Simulation summary

Task: estimate the HSE03 result for the aluminum ruthenium boride AlRu2B2 (P4/mbm).
Answer: lowest zone-centre optic mode frequency (negative when imaginary) 91.86 1/cm